- NaTbO2 (I41/amd): r2SCAN meta-GGA me* 0.43 mₑ
- Ba2CdSe3 (Pnma): r²SCAN+rVV10, without spin-orbit coupling, over all directions me* 0.28 mₑ
- Mg₂GaSbN₄ (Pmn2₁, No. 31): r²SCAN, without spin-orbit coupling, over all directions me* 0.21 mₑ
- ilmenite sodium bismuthate(V) (R3̄, No. 148): r²SCAN, without spin-orbit coupling, over all directions me* 0.41 mₑ
- Nd2ZnPtO6 (P21/c): HSE06 with spin-orbit coupling where it matters, over all directions (remark: without spin-orbit coupling) me* 1.24 mₑ
- Ca₂SbH (P4/nmm, No. 129): r²SCAN+rVV10 me* 0.51 mₑ
- BaPt(AsO4)2 (C2/m): r²SCAN, without spin-orbit coupling, over all directions me* 1.76 mₑ
- Ge₂SiS₆ (Ibam, No. 72): r²SCAN, without spin-orbit coupling, over all directions me* 0.77 mₑ
- BiScTe₃ (R3m, No. 160): r²SCAN, over all directions me* 0.91 mₑ
- MgGa₂SiN₄ (I4̄2m, No. 121): r²SCAN+rVV10, without spin-orbit coupling, over all directions me* 0.29 mₑ
- β-mercury tetraborate: r2SCAN meta-GGA me* 0.78 mₑ
- CaCdO2 (R-3m): HSE06 with spin-orbit coupling where it matters, over all directions me* 0.32 mₑ